## CrRuCo4Al2 (R-3m, rhombohedral)
PBEsol+SOC results
DOS within ~0.2 eV of E_F: 0.693 states/eV per atom
largest local spin magnetic moment μ_spin: 1.800 μB
magnitude of the largest atomic orbital magnetic moment: 0.055 μB

## Zr2MnIn (P4/mmm, tetragonal)
PET-OMat-S (machine-learned potential) results
atomic volume: 19.4 Å³/atom